r²SCAN+rVV10 predicts that the reaction Si-CH3 + H2S → Si-SH + CH4 of one molecule with one Si-CH3 bond in porous OSG (SiCOH) network of composition Si27C18O45H54 with three Si atoms for every two methyl groups (at one 1.84 Å bond picked for a low product, with the attacked Si bonded to 3 O and 1 C, and the leaving C to 3 H and 1 Si at angles of 109°, 111° and 113° to the bond, in the product) (remark: the glass is a bond-switching model) has a Si···S separation of the attacked centre and the guest molecule's S of 2.12 Å.
r²SCAN+rVV10 gives the reaction Si-F + H2S → Si-SH + HF of one molecule with one Si-F bond in fluorosilicate glass (SiOF) with 7% F (modelled as Si36F8O68) (at one 1.58 Å bond picked for a low transition state and for a low product, with the attacked Si bonded to 1 F and 3 O, and the leaving F to 1 Si, in the product) (remark: the glass is a bond-switching model) a Si···S separation of the attacked centre and the guest molecule's S of 2.10 Å.